α-cristobalite SiO2(101) surface with 4.9 single silanol groups per nm², band of the symmetric C-H stretch of CH3 bonded to Si (3 modes per cell) at the reacting site before the step O-SiMe3* + Si2Cl6 → O-Si(SiCl3)Cl2* + SiMe3Cl (earlier: SiMe3(NMe2) binds at O-H and loses NMe2 as HNMe2; SiCl3 = trichlorosilyl), 1.6 nm² cell by DFT-PBEsol => average length of the bonds undergoing the stretching vibration 1.104 Å